First-principles data

crystal	symmetry	case	functional	E_strained − E_unstrained [meV atom⁻¹]	⟨σ∥⟩ (tension positive) [GPa]
In8P3As5	Pm	+2% biaxial strain in the (001) plane	DFT (r2SCAN)	8.423	2.398